Computed values

[r²SCAN] TlFe4Te5 [Pmm2, orthorhombic]: density = 6.90 g/cm³, cohesive energy = 3.19 eV/atom, states at Fermi level = 0.567 per eV per atom
[r²SCAN+U] Mn3(TeO3)4 [P-1, triclinic]: density = 5.63 g/cm³
[r²SCAN] La3Cu3Bi4 [I-43d, cubic]: density = 9.35 g/cm³, energy above competing phases = 22 meV/atom, cohesive energy = 4.03 eV/atom
[r²SCAN] Mg2Ni3Be [R-3m, rhombohedral]: density = 5.27 g/cm³, energy above competing phases = 30 meV/atom, cohesive energy = 3.75 eV/atom, states at Fermi level = 0.57 per eV per atom